DFT results

amorphous germanium-silicon-arsenic-selenium (9 at.% Ge, 10 at.% Si, 27 at.% As and 54 at.% Se) by r2SCAN+rVV10 (remark: a learned potential made the glass) → constant-volume specific heat (harmonic approximation, 500 K) 0.336 J/g·K, constant-volume specific heat (harmonic approximation, 600 K) 0.338 J/g·K